Simulation summary

SevenNet-l3i5 (machine-learned potential) run on NiAuSn8 [C222], +1% isotropic strain within the (001) plane finished: atomic volume = 25 Å3/atom
PBEsol run on spinel nickel germanate, antiferromagnetic order between adjacent (001) planes finished: cell length a = 8.204 Å, calculated density = 6.112 g/cm^3, mean NN distance = 1.867 Å [lab value: Ni2GeO4 (spinel, Fd-3m): a = 8.231 Å]